Computed values

Crystal; Space group; System; Method; Remark; Result
the reaction CH3CH2OH* → CH2CH2OH* + H* on Ru(0001) precovered with 1.9 (MeCp) per nm²; -; 1.59 nm² cell; optB88-vdW//rev-vdW-DF2; not checked against measurements; reaction energy for separately adsorbed reactants and products -0.03 eV
a-SiC:H with 42 at.% H (modeled as Si₄₀C₄₄H₆₀); -; reaction Si-C + CH3OH → Si-OCH3 + H-C of one molecule with one Si-C bond, typical-bond average, N = 3; r2SCAN on r2SCAN+rVV10 geometries; "barely checked against measurements; the glass is a bond-switching model; probably about 0.2 eV too low, to judge by coupled cluster on molecules; at some sites a higher saddle may lie on the way"; "transition state energy E_TS (referenced to the free gas and pristine glass) 3.40 eV; energy barrier relative to the most stable pre-reaction complex at the bond 2.83 eV"
the aqueous cleavage of the Si-Si bond of SiH(SiH3)2-SiH3 (a cluster model of silicon) by water; -; 2 further explicit waters, in pure water, direct path with no adduct; B3LYP-D4/C-PCM; this method missed its lab check; rise in G at 25 °C evaluated between the same two points as the ωB97M-V barrier 166.1 kJ mol⁻¹
tungsten on the gallium site near the interface of a-Al₂O₃ on a-InGa₃Zn₂O₈; -; distance to interface 1 = 0.6 Å, in a-InGa₃Zn₂O₈, O coordination number 4; HSE06 hybrid DFT; "one site in one model; shallow levels aren't counted; includes a wider rearrangement of the stack; a lower state of another sort isn't counted"; only stable charge state within the gap of amorphous InGa₃Zn₂O₈ 3 e
fcc Cu bicrystal with Σ9 (221)[11̄0] symmetric tilt grain boundaries; -; 0 K tensile test along the GB normal without lateral cell relaxation, 450 eV cutoff, 80-site bicrystal with a minimum width of 5.1 Å and a boundary every 12 Å; r2SCAN meta-GGA; -; "average transverse stress at the stress maximum along the load axis, positive in tension 8.6 GPa; shear stress on the boundary plane at the peak normal stress 0.0 GPa"
amorphous multicomponent oxide with In, Ga and Zn cations in a mole ratio of 1:4:1; -; "O atom (bonded to 1 Ga and 2 Zn; 2.40 Å from the defect) at an O vacancy (charge 0; the missing O was bonded to 1 In, 1 Ga and 1 Zn; nearest metals In at 2.3 Å, Zn at 2.3 Å, Ga at 2.6 Å, Ga at 2.6 Å and Zn at 3.2 Å)"; LAK on r2SCAN geometries; "such values missed their lab check; a learned potential made the glass; it may ionize in a larger cell; includes a lasting rearrangement of the glass"; nuclear quadrupole coupling constant C_Q of ¹⁷O 4.46 MHz
NbAl3; I4/mmm; interstitial Cl, most stable site, Cl taken from Cl2 gas; RPBE on rescaled r2SCAN geometries; not checked against measurements; "solution energy E_sol excluding zero-point energy 5.15 eV; solution energy E_sol with r²SCAN ZPE 5.19 eV"
MoP; P6̄m2, hexagonal; C interstitial defect, competing low-energy geometry with off-lattice host P, C coordination: 1 P + 3 Mo, d(C–nearest ideal P site) = 0.95 Å; r2SCAN meta-GGA; -; "shortest C-P interatomic distance 1.65 angstrom; shortest C-Mo interatomic distance 2.04 angstrom"
a 3-atom Pd cluster on α-cristobalite SiO2(101) with 4.9 F per nm²; -; lowest form found, unreacted with the surface; DFT (PBEsol); "the same calculation in r2SCAN+rVV10 missed its lab check; an atom lies within the surface; a cluster changed between flat and heaped in this method; the flat form isn't level"; "binding energy per atom relative to isolated adatoms (positive = bound) 0.75 eV; detachment energy of one atom to an isolated adatom 1.57 eV"
Rh; Fm3̄m, cubic; step edge parallel to [11̄0] between (110) terraces, mean for Rh atoms coordinated by 11 atoms within 3.20 Å, non-reconstructed (7 7 1̄) vicinal with single-height steps separating terraces of width 13.2 Å; DFT (PBEsol); -; "outward displacement from the bulk position normal to the vicinal surface 0.03 angstrom; average bond length change relative to bulk -0.5 %; mean energy of the filled d states (E_F set to zero) -3.00 eV"
grain boundary diffusion of F along the Σ5 (210)[001] symmetric tilt grain boundary in fcc Ir; -; -; r2SCAN meta-GGA; this method missed its lab check; ΔE_seg (reference: most stable solute site in bulk Ir, negative = segregation favored) -1.40 eV
a-La₂O₃/a-HfO₂ interface with a nearby oxygen vacancy; -; distance to interface 2 = 4.1 Å, in a-HfO₂, Hf coordination number 3; HSE06 hybrid DFT; "one site in one model; a nearby site is lower; a lower state of another sort isn't counted; a lower structure may be missing; this method missed its lab check"; "+2/+1 trap level above the valence band edge of amorphous La₂O₃ 2.86 eV; E_C − E_t (+2/+1, a-La₂O₃) 1.87 eV; +2/+1 trap level above the valence band edge of amorphous HfO₂ 3.60 eV; E_C − E_t (+2/+1, a-HfO₂) 1.95 eV"